Calculated properties

silicon carbide (P6$_3$mc, hexagonal), Sc substituting for Si at the (0001) single Shockley-type stacking fault, (3,1) in Zhdanov notation,, 4H, Zhdanov sequence towards the Si face, q = -1
functional: HSE06 on r2SCAN geometries (VASP)
remark: not checked against measurements; uncertain by about 0.005 eV from the potential step across the fault
energy change on moving the guest from a bulk cubic site on its lower-energy side of the polar fault to the site nearest the fault plane (negative if bound): 0.219 eV
energy change on moving the guest from a bulk cubic site on its lower-energy side of the polar fault to the lowest-energy site near the fault (negative if bound): -0.053 eV

aluminum phosphide (F$\bar{4}$3m, cubic), Ca substituting for Al at an intrinsic stacking fault (ISF) on (111), net charge -1 e
functional: HSE06 on r2SCAN geometries (VASP)
remark: not checked against measurements; uncertain by about 0.005 eV from the potential step across the fault
dopant segregation energy at the site closest to the fault plane, taken from the side of the polar fault with the lower dopant energy, negative values meaning segregation is favored: -0.130 eV

scandium trialuminide (Pm$\bar{3}$m, cubic), Mg substituting for Sc at the (111) antiphase boundary, displacement vector 1/2[1$\bar{1}$0]
functional: r2SCAN (VASP)
remark: not checked against measurements; the reference site may not be converged
segregation energy at the site closest to the fault plane (negative = bound): -0.501 eV
change in the fault energy per 1% of sites (of the Sc sites, estimated for a dilute random solution): -7.3 mJ/m²

substitutional O at the Rh site 0.2 Å below the Al/Rh-terminated RhAl(110) surface, O does not stay on-site when relaxed
functional: rev-vdW-DF2
remark: this method missed its lab check on pure metals; metastable, as the impurity lies lower away from the site; reference state: run without spin, though it may be magnetic
segregation energy relative to the equivalent site 4.3 Å below the surface (negative if this site is favored): -1.16 eV